DFT results

[SCAN] Hf2SnSb3 [P-4m2, #115], neutral Sb vacancy (5-fold site), 24-atom cell: density of states within about 0.4 eV of the Fermi level = 0.361 states/eV per atom
[PBEsol] AlIn4P3Sb2 [Imm2, #44]: density of states within about 0.4 eV of the Fermi level = 0.030 states/eV per atom, energy of mixing from In5P3Sb2 and Al5P3Sb2 in the Imm2 structure = -4.711 meV/atom
[r²SCAN] Ti5Ir3 [P4/mmm, #123]: density of states within about 0.4 eV of the Fermi level = 0.682 states/eV per atom
[r²SCAN] Mg5Ag5Zn2 [C2/m], Ga substituting for Zn, 1 in 6: density of states within about 0.4 eV of the Fermi level = 0.284 states/eV per atom